Computed values

r2SCAN run on InScY2O (space group P4/mmm) finished: density of states within about 0.4 eV of the Fermi level = 0.653 states/eV per atom
r2SCAN+rVV10 run on NbSiC2 (space group Pmn21), neutral missing carbon atom (next to 3 Nb and 1 Si), supercell of 32 atoms finished: density of states within about 0.4 eV of the Fermi level = 0.388 states/eV per atom
HSE06 run on SnLa2Ge2 (space group P4/mbm) finished: density of states within about 0.4 eV of the Fermi level = 0.331 states/eV per atom
v2-sregTM run on Co3Rh2 (space group P-6m2) finished: density of states within about 0.4 eV of the Fermi level = 1.121 states/eV per atom, spin polarisation near the Fermi level = -24.75 %, largest spin moment on one atom = 1.822 μB